[r²SCAN] rock salt PbTe: total magnetic moment per atom = 0.00 μ_B/atom
[r2SCAN+rVV10] Rb2KAcCl6 (space group Fm-3m, #225): atomic volume = 38.1 A^3/atom